Pd8SnAs2 in P-1, Cd substituting for Pd (13-fold site), 1 in 24
functional: DFT (PBEsol)
density of states within about 0.4 eV of the Fermi energy: 0.366 states/eV per atom

W2Rh9Ga in P4/mmm, no. 123, tantalum substituting for tungsten (Ta_W), 1 in every 8 substituted
functional: GAM
density of states within about 0.4 eV of the Fermi energy: 0.770 states/eV per atom

Rb2LaOsO6 in Fm-3m, no. 225, scandium substituting for lanthanum (Sc_La), 1 in every 4 substituted
functional: BEEF-vdW
density of states within about 0.4 eV of the Fermi energy: 0.535 states/eV per atom

Hf4PtPd in P4/mmm, Ti substituting for Hf (next to 9 Hf, 1 Pd and 4 Pt), 12.5% Ti
functional: SCAN
density of states within about 0.4 eV of the Fermi energy: 0.565 states/eV per atom

L21 Co2FeAl, platinum substituting for iron (Pt_Fe), 1 in every 8 substituted
functional: HSE06 hybrid DFT
density of states within about 0.4 eV of the Fermi energy: 0.354 states/eV per atom
spin polarization near E_F: -24.37 %
total magnetization of the cell: 42.55 Bohr magnetons
highest spin magnetic moment among all atomic sites: 3.233 Bohr magnetons

Pu2Ni2Sn in P4/mbm, no. 127, cobalt substituting for nickel (Co_Ni), dopant: Co, 12.5%
functional: r2SCAN meta-GGA
remark: not the ground state; doubtful
density of states within about 0.4 eV of the Fermi energy: 1.320 states/eV per atom
spin polarization near E_F: 64.33 %
highest spin magnetic moment among all atomic sites: 5.054 Bohr magnetons

NiSi2 in Fm-3m, no. 225, cobalt substituting for silicon (Co_Si), 1 in every 32 substituted
functional: DFT-LDA
density of states within about 0.4 eV of the Fermi energy: 0.299 states/eV per atom

ZrRuPdGa in I-4m2, no. 119, neutral ruthenium-on-gallium antisite (Ru_Ga), 32-atom host supercell
functional: r2SCAN meta-GGA
density of states within about 0.4 eV of the Fermi energy: 0.393 states/eV per atom

C49 TiSi2, molybdenum substituting for titanium (Mo_Ti), dopant: Mo, 10%
functional: HISS
density of states within about 0.4 eV of the Fermi energy: 0.240 states/eV per atom

La8Rh3Co in R-3m, no. 166, neutral vacancy on the lanthanum sublattice (V_La) (next to 3 Rh), 24-atom host supercell
functional: HSE06 hybrid DFT
density of states within about 0.4 eV of the Fermi energy: 0.745 states/eV per atom

La3Pt4 in R-3, no. 148, cobalt substituting for platinum (Co_Pt) (site 2 of 3), 1 in every 16 substituted
functional: DFT (PBEsol)
density of states within about 0.4 eV of the Fermi energy: 0.482 states/eV per atom

Fe5NiB6 in Amm2
functional: BEEF-vdW
density of states within about 0.4 eV of the Fermi energy: 0.673 states/eV per atom
spin polarization near E_F: -41.76 %
highest spin magnetic moment among all atomic sites: 1.105 Bohr magnetons